Simulation summary

Bi1 Ge1 Li1 Te3 in #156, (11-20) slab, t_film = 4.3 Å | LDA | E_vac − E_CBM 3.8 eV
BeZnS2 in Cm, (010) surface, 3.6 Å film | HISS | E_vac − E_CBM 2.3 eV
Hg1 Mg1 S2 in #26, (0 1 0) slab, t_film = 7.0 Å | TASK | E_vac − E_CBM 3.8 eV
Rh1 Sb1 Se4 in #12, two-dimensional structure, 3-layer | r2SCAN | E_vac − E_CBM 4.9 eV
Na2 S3 U1 in #12, (0 1 0) slab, t_film = 5.9 Å | HISS | E_vac − E_CBM 3.0 eV
SrCl4 in P-1, (100) surface, 10.2 Å film | PBEsol | E_vac − E_CBM 4.8 eV
Ba2 Cu2 O3, (100) slab, ≈13-Å-thick layer with the outermost Ba substituted by Ca, indices in the ordered crystal's lattice basis | r2SCAN | E_vac − E_CBM 2.3 eV
Hg1 N2 in #12, (0 1 0) slab, t_film = 8.7 Å | HSE03 | E_vac − E_CBM 3.0 eV